DFT results

## trisilylamine adsorbed on hydroxylated monoclinic HfO2(-111), with 2.3 terminal OH, 2.3 bridging OH and 2.3 H2O per nm², not dissociated, surface concentration 0.76E14 cm-2
r2SCAN+rVV10 results
shortest bond from adsorbate N to surface Hf: 2.36 Å
shortest bond from adsorbate H to surface Hf: 2.01 Å
shortest bond from adsorbate Si to surface O: 1.81 Å
largest change in Si-H bond length on adsorption: 0.201 Å
largest change in Si-N bond length on adsorption: 0.156 Å